## wurtzite MgS
r2SCAN+rVV10 results
dh: 1.3 pC/N
lowest principal piezoelectric d coefficient (E ∥ polar axis): -6.2 pC/N
maximum shear-mode piezoelectric charge coefficient: 17.6 pC/N
largest squared coupling factor of the thickness-shear mode: 10.9 %